DFT results

Crystal & Symmetry & System & Method & Surface energy [J/m2] \\
\hline
orthorhombic Cd2ZnS2Te & Imm2 & (010)-oriented surface, slab thickness = 4.2 Å & PET-MAD-S 1.6 (machine-learned potential) & 0.33 \\
tetragonal BaSrTe2 & P4/mmm & (110)-oriented surface, slab thickness = 17.0 Å & r2SCAN & 0.29 \\
orthorhombic Zr2MoSi6 & C222 & (001)-oriented surface, slab thickness = 13.4 Å & PET-OMat-S (machine-learned potential) & 1.35 \\
orthorhombic Ca2ScO3 & Immm & (001)-oriented surface, slab thickness = 14.8 Å & r2SCAN & 0.81 \\